## GeHfTe, (100)-oriented slab, thickness ≈ 10 Å, Pb substituted for the outermost Ge
HSE06 results
work function: 4.28 eV

## SnPt3S8 (P2/m), sheet, 1 layer
rVV10 results
cleavage energy: 0.43 J/m2

## chalcopyrite AgAlSe2 (I-42d)
SCAN+rVV10 results
theoretical widest gap near the Fermi level: 1.657 eV
theoretical gap between filled and empty levels: 1.657 eV
experimental value: band gap 2.55 eV (chalcopyrite)

## Ba₃Ga₃Mn₃Pd₂Pt (Cm)
SevenNet-l3i5 (machine-learned potential) results
highest zone-centre vibration of the computed cell: 236.2 cm⁻¹
energy of mixing from BaPdMnGa and BaPtMnGa in the R3m structure: -2.536 meV/atom

## Be₂PbSb₄Sn (I4̄)
r2SCAN+D3(BJ) results
remark: doubtful: it includes the strain energy of another functional's geometry
energy of mixing from BeSnSb2 and BePbSb2 in the I-42d structure: 1.032 meV/atom

## Al₈CaFe₄ (C2/m), Nᵢ×, 26-atom supercell
PBEsol results
largest shift of a host atom: 0.064 Å

## La5YAs6 (C2/m), (010) surface, 19.3 Å film
HSE06 results
remark: doubtful: it includes the strain energy of another functional's geometry
surface energy: 1.19 J/m2

## WMoS2Se2 (P2/m), sheet, 1 layer
vdW-DF2 results
remark: doubtful: it includes the strain energy of another functional's geometry
formation energy: -0.49 eV/atom

## HfNi₈ (I4/mmm)
PBEsol results
elastic constant C13: 176.8 GPa
elastic constant C33: 289.2 GPa
elastic constant C44: 122.7 GPa
largest spin moment on one atom: 0.306 μB
Poisson's ratio (Hill average): 0.319
longitudinal speed of sound in a polycrystal: 5.599 km/s

## FeSSe (001) (P2₁3), 8.3 Å thick layer
HSE06 results
surface energy: 0.92 J/m2

## ordered InP₀.₅Sb₀.₅ (P1)
r2SCANh results
theoretical widest gap near the Fermi level: 0.772 eV
theoretical gap between filled and empty levels: 0.772 eV

## monoclinic CaGe₂O₅, Mg_Ge (4-fold site), x_Mg = 12.5%
PBEsol results
theoretical widest gap near the Fermi level: 2.255 eV
theoretical gap between filled and empty levels: 0.204 eV

## EuMoO4 (I41/a), (001) surface, 5.8 Å film
HSE06 results
electron affinity: 3.24 eV

## BaF₆V₂ (101̄1) (P3̄1m), 14.3 Å thick layer
HISS results
remark: not the ground state
electron affinity: 1.19 eV

## LaNiAu2 (Cmcm), (001) surface, 7.5 Å film
HSE06 results
density of states within about 0.2 eV of the Fermi level: 0.469 states/eV per atom

## AlC₂TaTi₂ (P3̄m1), Si_C (next to 3 Ta and 3 Ti), site fraction 1/16
PBEsol results
substitution energy: 3.86 eV

## In₁₁Se₁₂Sn (Cm)
r2SCAN results
lattice constant a: 11.03 Å
lattice constant b: 8.279 Å
lattice constant c: 14.87 Å

## CoRh₅ (101̄0) (P3̄m1), 6.9 Å thick layer
r2SCAN results
remark: doubtful
surface energy: 2.44 J/m2

## CoNiSi₃Ta (R3m), As_Si (next to 3 Co and 1 Ni), site fraction 1/12
HSE06 results
substitution energy: 0.83 eV

## BaIn₃Mg (100) (I4̄m2), 7.2 Å thick layer
PBEsol results
surface energy: 0.78 J/m2

## CrKS₂ (P3̄m1)
SCAN results
largest spin moment on one atom: 3.016 μB
experimental value: CrKS2 (R-3m): ordered moment 3.04 μB (for Cr, powder neutron diffraction)

## AgCu2Zn3 (P4/mmm)
N12 results
density of states within about 0.2 eV of the Fermi level: 0.247 states/eV per atom

## Mg2InCr3S8 (R-3m)
WC results
remark: not the ground state
largest spin moment on one atom: 2.903 μB

## La₄Se₅Y (I4/m)
r2SCAN results
density of states within about 0.2 eV of the Fermi level: 0.550 states/eV per atom

## Sb₄Te₃ (R3̄m)
HISS results
theoretical gap between filled and empty levels: 0.065 eV

## ClCsF₆ (R3̄)
PBEsol results
shear modulus (Hill average): 4.99 GPa
Young's modulus (Hill average): 12.87 GPa
elastic constant C11: 17.57 GPa
elastic constant C12: 5.21 GPa
elastic constant C13: 4.74 GPa

## BiNSr₃ (Pm3̄m), Si_N, site fraction 1/7
HSE06 results
remark: doubtful
net spin moment of the cell: 0.500 μB
largest spin moment on one atom: 0.230 μB

## GeS2 (P42/nmc), V substituting for Ge, 1 in 8
GW (G0W0@r2SCAN) results
theoretical widest gap near the Fermi level: 1.407 eV
theoretical gap between filled and empty levels: 1.407 eV
experimental value: undoped GeS2 (phase not stated): band gap 3.4 eV

## BrHIY (P6₃mc), 2D slab, 4-layer-thick film
HISS results
remark: doubtful
electron affinity: 2.29 eV

## SrCa4Ag2 (P21/m), (100) surface, 7.7 Å film
r2SCAN+SOC results
surface energy: 0.59 J/m2

## La₂LuO₆Sc (P3m1)
PBEsol results
mean electron effective mass: 1.26 m_e

## Co₃Ru (112̄0) (P6̄m2), 5.1 Å thick layer
r2SCAN results
net magnetic moment: 1.65 μB/atom